- TiMoSe2Te2 in P3m1, P-for-Se substitution (site 4 of 4), 1 in 12: r2SCAN+rVV10 cell parameter a 3.522 angstrom, c-axis lattice parameter 26.75 angstrom, average nearest-neighbor distance at the 3-coordinate dopant site 2.413 angstrom, relative variation of the volume per atom -0.263 %
- β-MoB2 in R-3m, Mn substituting for Mo, 1 in 8: DFT-r2SCAN cell parameter a 3.000 angstrom, c-axis lattice parameter 20.67 angstrom, average nearest-neighbor distance at the 10-coordinate dopant site 2.291 angstrom, relative variation of the volume per atom -1.880 %